Calculated properties

At the rev-vdW-DF2 level, Rh(CH<sub>2</sub>CHCH<sub>2</sub>)(CO)* → Rh(CH<sub>2</sub>CHCH<sub>2</sub>)* + CO* on Rh(211) (remark: the saddle is mainly another motion than the bond's breaking) shows a TS Rh···C distance (bond cleavage) of 2.44 Å, a magnitude of the imaginary vibrational wavenumber at the saddle point, slab kept rigid of 31 cm^-1, a q<sub>ads</sub>(TS), net Bader charge of -0.31 e and a ZPE correction to the forward barrier of -0.03 eV.